Computed values

a free-standing (111) film of 6 cation layers cut from monoclinic (P21/c) HfO2, bare, doped with 1 La for Hf and 1 interstitial H per 49 Å² cell, dopants in the outermost cation layer | r²SCAN on r²SCAN+rVV10 geometries (remark: not checked against measurements) | dissolution energy of hexagonal La2O3 together with H2O (displaced host cations form monoclinic HfO2) -1.907 eV per La | vacuum-level offset of the doped film minus that of the undoped film (dopant-side face relative to the opposite face) -0.99 eV